A surface O atom (bonded to 2 Hf, and to Ta of the adsorbate; 0.1 Å below the adsorbate-free surface's top heavy atom) beside the adsorbed product of the step O-H* + Ta(NMe2)5 → O-Ta(NMe2)4* + HNMe2 on hydroxylated monoclinic HfO2(001), with 7.6 bridging OH per nm² (coverage 0.95 per nm²) was studied in HSE06 ΔSCF on r²SCAN+rVV10 geometries (remark: its lab check passed, but had no case like this; the product may have lower forms), where its binding energy Eb of the oxygen 1s level with respect to the vacuum level of the surface without adsorbates (calibrated to one measured line) equals 534.80 eV and its oxygen 1s core-electron binding energy shift (ΔCEBE) from the same level in the substrate equals -0.51 eV. An O atom (in C5H14OSbSeSi; bonded to C and Sb; accepting an H bond from O) of the adsorbed product of the step O-Sb(OEt)2* + Se(SiMe3)2 → O-Sb(OEt)(Se(SiMe3))* + SiMe3(OEt) (earlier: Sb(OEt)3 binds at O-H and loses OEt as EtOH) on α-cristobalite SiO2 (101) with silanol number αOH = 4.9 nm⁻² (single silanols) (0.61 nm⁻² coverage) was studied in r²SCAN ΔSCF on r²SCAN+rVV10 geometries (remark: its lab check passed, but had no case like this; the product may have lower forms; less sure, as electrons probably drifted into a level that the hole pulls down), where its binding energy Eb of the oxygen 1s level with respect to the vacuum level of the surface without adsorbates (calibrated to one measured line) equals 537.15 eV, its oxygen 1s core-electron binding energy shift (ΔCEBE) from the same level in the substrate equals -0.82 eV and its ΔBE_final(O 1s) vs. substrate peak equals -0.84 eV. Within PBEsol ΔSCF on r²SCAN+rVV10 geometries, a surface O atom (bonded to 2 Zr, and to Ti of the adsorbate; 0.9 Å below the adsorbate-free surface's top heavy atom; one of 2 alike) beside the adsorbed product of the step O-H* + Ti(OiPr)4 → O-Ti(OiPr)3* + iPrOH on hydroxylated monoclinic ZrO2(001), with 7.5 bridging OH per nm² (coverage 0.93 per nm²) (remark: its lab check passed, but had no case like this; the product may have lower forms) is found to have a binding energy Eb of the oxygen 1s level with respect to the vacuum level of the surface without adsorbates (calibrated to one measured line) of 534.74 eV and an oxygen 1s core-electron binding energy shift (ΔCEBE) from the same level in the substrate of -0.39 eV. Within PBEsol ΔSCF on r²SCAN+rVV10 geometries, an O atom (bonded to C, and to Al of the surface) of intact adsorbed acetylacetone (enol) on (0001) face of alpha-phase Al2O3, hydroxylated to 5.1 terminally bound and 5.1 bridge-bonded OH per nm² (0.73 nm⁻² coverage) (remark: a bond of the surface opens) is found to have a binding energy Eb of the oxygen 1s level with respect to the vacuum level of the surface without adsorbates (calibrated to one measured line) of 538.43 eV and an oxygen 1s core-electron binding energy shift (ΔCEBE) from the same level in the substrate of 1.92 eV. A surface O atom (bonded to 3 La, and to B of the adsorbate; 0.8 Å below the adsorbate-free surface's top heavy atom) beside reacted B2H6 (rearranged) on hydroxyl-covered hexagonal La2O3(0001) bearing 10.0 OH groups per square nanometer (0.83 nm⁻² coverage) was studied in r²SCAN ΔSCF on r²SCAN+rVV10 geometries (remark: its lab check passed, but had no case like this; one of several forms of this termination; the surface is metastable, as it has a lower form; other products may be lower; a little less sure, as it converged slowly), where its binding energy Eb of the oxygen 1s level with respect to the vacuum level of the surface without adsorbates (calibrated to one measured line) equals 533.83 eV. Within HSE06 ΔSCF on r²SCAN+rVV10 geometries, a surface O atom (bonded to H and 2 Zn; donating an H bond to O; 0.2 Å above the adsorbate-free surface's top heavy atom) beside the adsorbed product of the step O-ZnEt* + H2O2 → O-Zn(OEt)* + H2O (earlier: ZnEt2 binds at O-H and loses Et as C2H6) on hydroxylated wurtzite ZnO(0001) surface with 5.6 OH per nm² in bridge sites (0.92 nm⁻² coverage) (remark: its lab check passed, but had no case like this; the slab has an unscreened polarization field; the slab's own field lowers the top's lines by roughly 0.2 eV against the substrate's; the product may have lower forms) is found to have a binding energy Eb of the oxygen 1s level with respect to the vacuum level of the surface without adsorbates (calibrated to one measured line) of 533.19 eV and an oxygen 1s core-electron binding energy shift (ΔCEBE) from the same level in the substrate of 0.08 eV.